Simulation summary

* CeCoSi2 [Cmcm], Ga substituting for Si (3-fold site), 1 in 16: HSE06 density of states within about 0.4 eV of the Fermi level 0.556 states/eV per atom
* Pt₄Pd₄Rh [Cm]: HISS density of states within about 0.4 eV of the Fermi level 1.004 states/eV per atom
* NiIr₂Mo₃ [Amm2]: PBEsol density of states within about 0.4 eV of the Fermi level 0.829 states/eV per atom
* TaMnIrRh [I-4m2]: LDA density of states within about 0.4 eV of the Fermi level 0.871 states/eV per atom, largest spin moment on one atom 2.576 μB
* Ag₃Au₈Sr [Cm]: AM05 density of states within about 0.4 eV of the Fermi level 0.277 states/eV per atom
* WC-type HfS [P6̄m2]: v2-sregTM density of states within about 0.4 eV of the Fermi level 0.111 states/eV per atom
* BiPd₄P [Cm]: AM05 density of states within about 0.4 eV of the Fermi level 0.384 states/eV per atom
* Hf₅Ge₃ [P6₃/mcm], substitutional scandium impurity at the hafnium site (Sc_Hf) (8-fold site), 1/20 substitution: r2SCAN+rVV10+SOC density of states within about 0.4 eV of the Fermi level 0.485 states/eV per atom